{"compound": "AlB2-type TaB2", "space_group": "P6/mmm", "system": "Sb substituting for Ta, 4.17% Sb", "method": "DFT-r2SCAN", "cell parameter a [angstrom]": 3.092, "cell parameter along the c axis [angstrom]": 3.345, "⟨d⟩ from the doped site to its 12 NNs [angstrom]": 2.492, "change in average atomic volume [%]": 1.320}
{"compound": "monoclinic intermetallic Ti₇CuAl₆", "space_group": "P2/m, monoclinic", "method": "DFT-r2SCAN", "cell parameter a [angstrom]": 6.870, "b [angstrom]": 2.817, "cell parameter along the c axis [angstrom]": 11.58}
{"compound": "YCuPbS3", "space_group": "Pnma", "system": "Bi substituting for Pb, 1 in 8", "method": "DFT-HSE06", "cell parameter a [angstrom]": 10.26, "b [angstrom]": 3.932, "cell parameter along the c axis [angstrom]": 13.03, "⟨d⟩ from the doped site to its 7 NNs [angstrom]": 3.003, "change in average atomic volume [%]": 0.346}
{"compound": "α-WO₃", "space_group": "P4/ncc, tetragonal", "system": "Ru_{W}, site fraction 1/8", "method": "DFT-r2SCAN", "cell parameter a [angstrom]": 5.211, "cell parameter along the c axis [angstrom]": 7.920, "⟨d⟩ from the doped site to its 5 NNs [angstrom]": 1.854, "change in average atomic volume [%]": -0.719}
{"compound": "rhombohedral copper iron antimonide (CuFeSb)", "space_group": "R3̄m, rhombohedral", "system": "Co_{Fe}, site fraction 1/8", "method": "DFT-PBEsol", "cell parameter a [angstrom]": 4.040, "cell parameter along the c axis [angstrom]": 19.73, "⟨d⟩ from the doped site to its 11 NNs [angstrom]": 2.588, "change in average atomic volume [%]": -0.416}
{"compound": "monoclinic yttrium scandium indium nitride (YSc₃In₂N₆)", "space_group": "C2, monoclinic", "method": "DFT-r2SCAN", "cell parameter a [angstrom]": 5.671, "b [angstrom]": 9.867, "cell parameter along the c axis [angstrom]": 5.625}
{"compound": "wurtz-stannite CdCu₂SiS₄", "system": "Zn_{Cd}, site fraction 1/4", "method": "DFT-r2SCAN", "cell parameter a [angstrom]": 7.533, "b [angstrom]": 6.436, "cell parameter along the c axis [angstrom]": 6.208, "⟨d⟩ from the doped site to its 4 NNs [angstrom]": 2.375, "change in average atomic volume [%]": -1.560}
{"compound": "Ba2In2O5", "space_group": "Ima2", "system": "Tl substituting for In (4-fold site), 1 in 8", "method": "DFT-r2SCAN", "cell parameter a [angstrom]": 16.85, "b [angstrom]": 6.124, "cell parameter along the c axis [angstrom]": 5.985, "⟨d⟩ from the doped site to its 4 NNs [angstrom]": 2.161, "change in average atomic volume [%]": 0.407}